Computed values

crystal  space group  case  method  bulk modulus [GPa]  expt.
orthorhombic Ga$_2$AlP$_3$  Imm2  -  GFN1-xTB (tight binding)  69  -
cubic AlSb (aluminum antimonide)  F$\bar{4}$3m  on the lattice of GaSb  r²SCAN  62  unstrained AlSb (zincblende, F-43m): bulk modulus = 57 GPa (EDXD)
trigonal PdGa$_2$Si$_2$  P$\bar{3}$m1  -  PET-OMAD-S (machine-learned potential)  77  -
monoclinic TaTi$_3$Si$_4$  Pm  -  PET-MAD-S 1.6 (machine-learned potential)  150  -